With HSE06, we obtain for a neutral Sr-on-In antisite (site 1 of 5) in SrIrIn6 in Pmma (32-atom cell, from the pure elements) (remark: doubtful: it includes the strain energy of another functional's geometry) a formation energy of 1.0 eV.
Calculations on the point defect Mn_Ir^× in Ir3Mn in Pm-3m, No. 221 (32-atom cell, Ir-rich) with r2SCAN (remark: doubtful) yield a formation energy of 0.6 eV.
Calculations on the point defect V_Te^× in Zn2Mg2Se3Te in Cm, No. 8 (32-atom cell, from the pure elements) with r2SCAN yield a formation energy of 3.4 eV.
With WC, we obtain for the point defect C_i^× in Sc2Y2Ge2N in I4/mmm, No. 139 (35-atom cell, from the pure elements) (remark: doubtful: it includes the strain energy of another functional's geometry) a formation energy of 1.0 eV.
Calculations on the point defect As_Sb^× in Au2Cs4AsSb in Amm2, No. 38 (32-atom cell, from the pure elements) with PBEsol yield a formation energy of 0.1 eV.
Calculations on the point defect B_i^× in SnAgMg in I4/mmm, No. 139 (30-atom cell, from the pure elements) with r2SCAN yield a formation energy of 2.4 eV.
With vdW-DF3-opt1, we obtain for the point defect Li_i^× in AlAgSiTe4 in I-4, No. 82 (35-atom cell, from the pure elements) (remark: doubtful: it includes the strain energy of another functional's geometry) a formation energy of -0.3 eV.
Calculations on the point defect Ir_Rh^× in RhIr3 in C2/m, No. 12 (32-atom cell, Ir-rich) with HSE06 (remark: doubtful: it includes the strain energy of another functional's geometry) yield a formation energy of 0.0 eV.
Calculations on the point defect As_Te^× (2-fold site) in As2Te5 in C2/m, No. 12 (35-atom cell, Te-rich) with rVV10 yield a formation energy of 0.2 eV.
With HSE06, we obtain for the point defect V_Se^× (site 3 of 4) in SnPbMg2Se4 in Pmm2, No. 25 (32-atom cell, from the pure elements) a formation energy of 2.5 eV.
Calculations on the point defect Se_W^× (site 2 of 2) in MoW2TaSe8 in Cm, No. 8 (24-atom cell, from the pure elements) with N12 (remark: doubtful: it includes the strain energy of another functional's geometry) yield a formation energy of 3.7 eV.
With HSE06, we obtain for the point defect N_i^× in Zn2PdY3 in P4/mmm, No. 123 (24-atom cell, from the pure elements) (remark: doubtful: it includes the strain energy of another functional's geometry) a formation energy of -1.7 eV.
Calculations on the point defect V_Mn^× (site 1 of 2) in Mn3Cs2Se4 in Ibam, No. 72 (36-atom cell, from the pure elements) with SevenNet-0 (machine-learned potential) (remark: not the ground state) yield a formation energy of 0.4 eV.
Calculations on a neutral Ba vacancy in Ba2PtInO6 in Fm-3m (30-atom cell, from the pure elements) with PBEsol yield a formation energy of 8.2 eV.
Calculations on the point defect H_i^× in Al3PO7 in R3m, No. 160 (33-atom cell, from the pure elements) with PBEsol yield a formation energy of 3.9 eV.
Calculations on the point defect Ag_Mg^× in Ag2Au5Mg in C2/m, No. 12 (32-atom cell, from the pure elements) with r²SCAN+SOC (remark: doubtful: it includes the strain energy of another functional's geometry) yield a formation energy of 1.5 eV.
With r²SCAN+D3(BJ)-ATM, we obtain for the point defect V_Zr^× in SnZrS3Se in Cm, No. 8 (36-atom cell, from the pure elements) (remark: doubtful: it includes the strain energy of another functional's geometry) a formation energy of 7.3 eV.
Calculations on the point defect V_C^× in Sc4C2F in R-3m, No. 166 (28-atom cell, from the pure elements) with PBEsol yield a formation energy of 2.2 eV.
With r2SCAN, we obtain for the point defect V_Zr^× (16-fold site) in IrZrAs in Imm2, No. 44 (24-atom cell, from the pure elements) a formation energy of 4.0 eV.
With HSE06, we obtain for a neutral Sn vacancy (site 1 of 2) in Pb3Sn2HgTe6 in Pm (24-atom cell, from the pure elements) (remark: doubtful: it includes the strain energy of another functional's geometry) a formation energy of 1.0 eV.
Calculations on a neutral N interstitial in CaScGa in P4/nmm (24-atom cell, from the pure elements) with r2SCAN yield a formation energy of -1.8 eV.
With r2SCAN, we obtain for the point defect V_Pr^× in PrSr2SbO6 in P2_1/c, No. 14 (40-atom cell, from the pure elements) (remark: doubtful: it includes the strain energy of another functional's geometry) a formation energy of 7.9 eV.
Calculations on the point defect Vac_Ti^× (site 2 of 2) in RuVTi2O6 in R3, No. 146 (40-atom cell, from the pure elements) with N12 (remark: doubtful: it includes the strain energy of another functional's geometry) yield a formation energy of 3.0 eV.
Calculations on the point defect V_Zn^× in Al2ZnSeTe3 in P1, No. 1 (35-atom cell, from the pure elements) with HSE06 (remark: doubtful: it includes the strain energy of another functional's geometry) yield a formation energy of 2.9 eV.